{"compound": "Ba3N", "space_group": "P6_3/mcm", "system": "strontium atom occupying a barium lattice site (SrBa), 1 out of 18", "method": "DFT-PBE", "N(E) within ~0.4 eV of EF [states/eV per atom]": 0.862}
{"compound": "Ba4ZrSn3P4Cl4", "system": "sheet", "method": "DFT-PBEsol", "N(E) within ~0.4 eV of EF [states/eV per atom]": 0.334}
{"compound": "Nb4AsP3", "space_group": "C2", "system": "hafnium atom occupying a niobium lattice site (HfNb) (site 2 of 3), 25% Hf substitution", "method": "DFT-PBEsol", "N(E) within ~0.4 eV of EF [states/eV per atom]": 0.452}
{"compound": "WSiC2", "space_group": "P6_3mc", "method": "revPBE", "N(E) within ~0.4 eV of EF [states/eV per atom]": 0.401}
{"compound": "Nb3AsP2", "space_group": "Cm", "method": "LAK", "N(E) within ~0.4 eV of EF [states/eV per atom]": 0.234}
{"compound": "CdB4Sn", "space_group": "Pmmm", "system": "Li substituting for Cd, 1 in 4", "method": "optB88-vdW", "N(E) within ~0.4 eV of EF [states/eV per atom]": 0.261}
{"compound": "A15 V3Ir", "method": "DFT-PBEsol", "N(E) within ~0.4 eV of EF [states/eV per atom]": 0.813}
{"compound": "hcp cobalt metal", "space_group": "P6_3/mmc", "system": "substitutional zinc dopant (ZnCo), 4.17% Zn substitution", "method": "DFT (r2SCAN)", "N(E) within ~0.4 eV of EF [states/eV per atom]": 0.774, "degree of spin polarisation around EF [%]": -68.14, "total spin magnetic moment of the cell [μB]": 39.86, "maximum atom-resolved spin moment [μB]": 1.880}
{"compound": "Ti2ZrCN2", "space_group": "I4/mmm", "system": "Fe substituting for Ti, 1 in 10", "method": "DFT (r2SCAN)", "N(E) within ~0.4 eV of EF [states/eV per atom]": 0.340, "degree of spin polarisation around EF [%]": -6.94, "total spin magnetic moment of the cell [μB]": 3.609, "maximum atom-resolved spin moment [μB]": 3.332}
{"compound": "Hf2Al3NbC6", "space_group": "C2", "method": "BLYP", "N(E) within ~0.4 eV of EF [states/eV per atom]": 0.416}
{"compound": "alpha-zirconium", "system": "(11-20) slab, film thickness 9.6 Å", "method": "DFT (r2SCAN)", "N(E) within ~0.4 eV of EF [states/eV per atom]": 1.167}
{"compound": "IrRu3Rh6Ni2Al12", "space_group": "Fmm2", "method": "DFT-PBE", "N(E) within ~0.4 eV of EF [states/eV per atom]": 0.297, "Ru2Rh3NiAl6–Ir2Rh3NiAl6 mixing energy (Pmmm endmembers as reference) [meV atom⁻¹]": -9.299}
{"compound": "V6GaSi", "space_group": "Pm-3", "method": "DFT-PBE", "remark": "doubtful", "N(E) within ~0.4 eV of EF [states/eV per atom]": 1.292, "degree of spin polarisation around EF [%]": -8.44}
{"compound": "Nb3CN2", "space_group": "Amm2", "method": "DFT (r2SCAN)", "remark": "doubtful: the average over energy may be far from the value at the Fermi level itself, and can even change the other way", "N(E) within ~0.4 eV of EF [states/eV per atom]": 0.398}
{"compound": "Chevrel-phase Mo6SnS8", "system": "selenium atom occupying a sulfur lattice site (SeS) (3-fold site), 12.5% Se substitution", "method": "DFT-PBEsol", "remark": "doubtful", "N(E) within ~0.4 eV of EF [states/eV per atom]": 0.473}
{"compound": "W2MoCrC4", "space_group": "Pmm2", "system": "Re substituting for W (site 1 of 2), 25% Re", "method": "DFT-PBEsol", "N(E) within ~0.4 eV of EF [states/eV per atom]": 0.208}
{"compound": "CuCr2Se4", "space_group": "I41/amd", "method": "DFT-PBE", "N(E) within ~0.4 eV of EF [states/eV per atom]": 0.332, "degree of spin polarisation around EF [%]": 63.30, "maximum atom-resolved spin moment [μB]": 2.774, "experiment": "CuCr2Se4 (spinel, Fd-3m): ordered moment 2.3179 μB (for Cr, 298 K, B site)"}
{"compound": "SnGe2Si7C2", "space_group": "Cm", "method": "DFT-PBEsol", "N(E) within ~0.4 eV of EF [states/eV per atom]": 0.131}
{"compound": "SrAl4", "space_group": "I4/mmm", "method": "DFT-PBE", "N(E) within ~0.4 eV of EF [states/eV per atom]": 0.285}
{"compound": "Y2AlSi2", "space_group": "Immm", "system": "gallium atom occupying a silicon lattice site (GaSi), 10% Ga substitution", "method": "DFT-PBE", "N(E) within ~0.4 eV of EF [states/eV per atom]": 0.484}
{"compound": "TiTa3Nb2C3", "space_group": "Cm", "system": "neutral C vacancy (next to 1 Nb and 5 Ta), 27-atom cell", "method": "DFT (r2SCAN)", "N(E) within ~0.4 eV of EF [states/eV per atom]": 0.469}
{"compound": "rock-salt ZrN", "space_group": "Fm-3m", "system": "neutral Zr vacancy, 32-atom cell", "method": "DFT (LDA)", "N(E) within ~0.4 eV of EF [states/eV per atom]": 0.328}
{"compound": "IrWO5", "space_group": "Amm2", "method": "vdW-DF2", "N(E) within ~0.4 eV of EF [states/eV per atom]": 0.280}
{"compound": "TaNbW2Se8", "space_group": "Pmm2", "method": "r²SCAN+D3(BJ)", "N(E) within ~0.4 eV of EF [states/eV per atom]": 0.333}